Compound, Symmetry, System, Functional, Remark, Result
monoclinic HfO2, -, "Sc_Hf-H_i pair, net spin 1 μB at charge +1 and 0 μB at charge 0", HISS, "the host also self-traps holes; from an extrapolated curve; such barriers missed their lab check, and real ones can be far lower", classical hole capture barrier at charge 0 from the configuration coordinate diagram 0.05 eV; Marcus barrier for valence-band hole capture by the 0 charge state 0.05 eV
β-Si3N4, -, "As_N defect, on the N site with 3 Si neighbours at a mean 1.74 Å, net spin 1 μB at charge -1 and 0 μB at charge -2, in a metastable form at charge -2", HSE06, "one charge is never the lowest (negative U); from an extrapolated curve; such barriers missed their lab check, and real ones can be far lower", classical hole capture barrier at charge -2 from the configuration coordinate diagram 2.50 eV
m-ZrO2, -, "Rh_Zr defect, net spin 1 μB at charge 0 and 0 μB at charge -1", r2SCAN, "the host also self-traps holes; such barriers missed their lab check, and real ones can be far lower", classical hole capture barrier at charge -1 from the configuration coordinate diagram 0.20 eV; Marcus barrier for valence-band hole capture by the -1 charge state 0.13 eV
α-quartz SiO2, P3221, "Vac_Si defect, net spin 0 μB at charge 0 and 1 μB at charge -1, in a metastable form at charge -1", r2SCAN, "a lower electronic state was found; one charge is never the lowest (negative U); one vibration describes it poorly; from an extrapolated curve; such barriers missed their lab check, and real ones can be far lower", "electron capture barrier Eb (classical, CCD, initial charge state q = 0) 0.04 eV; Marcus electron-capture barrier, q = 0 0.00 eV; Marcus barrier for valence-band hole capture by the -1 charge state 0.00 eV"
InGaZnO4, P2/m, "Vac_O-Vac_Zn pair, with its cations ordered, on the O site with 2 Ga + 2 Zn neighbours at a mean 1.99 Å, net spin 0 μB at charge +2 and 1 μB at charge +1, in a metastable form at charge +1", HSE06, "one charge is never the lowest (negative U); such barriers missed their lab check, and real ones can be far lower", classical hole capture barrier at charge +1 from the configuration coordinate diagram 0.46 eV
4H-SiC, P63mc, "N on C's site next to interstitial H, on the quasi-cubic site of C, net spin 1 μB at charge +1 and 0 μB at charge 0", HISS, "one charge is never the lowest (negative U); such barriers missed their lab check, and real ones can be far lower", "electron capture barrier Eb (classical, CCD, initial charge state q = +1) 1.30 eV; Marcus electron-capture barrier, q = +1 1.16 eV; classical hole capture barrier at charge 0 from the configuration coordinate diagram 0.01 eV; Marcus barrier for valence-band hole capture by the 0 charge state 0.01 eV"
diamond cubic Si, Fd-3m, "Mg_Si defect, net spin 1 μB at charge -1 and 0 μB at charge -2", DD-r2SCAN, "the carrier changes its orbital on the way; such barriers missed their lab check, and real ones can be far lower", "electron capture barrier Eb (classical, CCD, initial charge state q = -1) 0.08 eV; Marcus electron-capture barrier, q = -1 0.09 eV; Marcus barrier for valence-band hole capture by the -2 charge state 0.73 eV"
wurtzite GaN, P63mc, "Ni on Ga's site, net spin 3 μB at charge 0 and 2 μB at charge -1", DD-r2SCAN, "from an extrapolated curve; such barriers missed their lab check, and real ones can be far lower", "electron capture barrier Eb (classical, CCD, initial charge state q = 0) 0.76 eV"
bixbyite In2O3, Ia-3, "Ni on In's site, on the In site with 6 O neighbours at a mean 2.18 Å, net spin 0 μB at charge +1 and 1 μB at charge 0", HISS, "a lower electronic state was found; the host also self-traps holes; such barriers missed their lab check, and real ones can be far lower", classical hole capture barrier at charge 0 from the configuration coordinate diagram 0.00 eV; Marcus barrier for valence-band hole capture by the 0 charge state 0.00 eV
α-Al2O3, -, "P_Al defect, net spin 1 μB at charge -1 and 0 μB at charge -2", HSE06, "such barriers missed their lab check, and real ones can be far lower", "electron capture barrier Eb (classical, CCD, initial charge state q = -1) 0.02 eV; Marcus electron-capture barrier, q = -1 0.01 eV"